Calculated properties

band alignment in G0W0 (on r2SCAN's bands) run on zircon-type ScAsO₄(100) finished: ionisation energy of the most stable surface (G₀W₀) = 9.79 eV
r2SCAN run on Mn₁₆Rh₁₅AuSi₁₆ (Cm) finished: G-modulus = 75 GPa, Young's modulus E = 195 GPa